Simulation summary

Formula; Symmetry; Method; Remark; E_form [eV/atom]
ordered Mg₀.₅Zn₀.₂₅Cd₀.₂₅S₀.₂₅Se₀.₇₅; Cm, monoclinic; WC; doubtful: it includes the strain energy of another functional's geometry; -0.96
YPt2Al; R-3m; HSE06; doubtful: it includes the strain energy of another functional's geometry; -1.27
FeCo₂Pt; I4̄m2, tetragonal; HSE06; doubtful: it includes the strain energy of another functional's geometry; -0.31
Y₃Ni₂CuAl₃; P6̄2m, hexagonal; HSE06; doubtful: it includes the strain energy of another functional's geometry; -0.58
HfNbSe3Te; Pm; PET-OMAD-S (machine-learned potential); doubtful: it includes the strain energy of another functional's geometry; -0.94
AuCrTe₂; R3̄m, rhombohedral; PBEsol; -; 0.00
V₃C; Pnma, orthorhombic; HSE06; -; -0.45
ordered Sn₀.₅Ge₀.₅Bi₂Te₄; P2/m, monoclinic; HSE06; doubtful: it includes the strain energy of another functional's geometry; -0.22
vacancy-ordered double perovskite Cs₂TeCl₆; -; PBEsol; -; -1.39
MgHg3Te4; R3m; PET-OMAD-S (machine-learned potential); -; -0.30
CoNiPt₂Se₈; P1, triclinic; SOGGA; doubtful: it includes the strain energy of another functional's geometry; -0.36
Cu4Al2InBS8; C2; PBEsol+D3; -; -0.69